Calculated properties

IrPdO4 (space group Cmmm) (+2.25% biaxial strain in the (001) plane, other dimensions held) was studied in AM05, where its D(E) averaged from about 0.2 eV below to about 0.2 eV above EF equals 0.856 states/eV per atom and its maximum local spin moment equals 0.000 μ_B. Nb₃Sn₂S₅Se₅ (space group P3m1) was studied in rVV10, where its incompressibility equals 41 GPa. Ga₃AlSb₄ (space group Amm2) (-1.2% uniaxial strain along [001]) was studied in DFT (PBEsol), where its wavenumber of the lowest-lying optical phonon at the Brillouin zone centre (negative if imaginary) equals 40.10 1/cm. YNi₂Zn (space group P6₃/mmc) was studied in DFT-LDA (remark: doubtful: it includes the strain energy of another functional's geometry), where its formation enthalpy equals -0.40 eV per atom.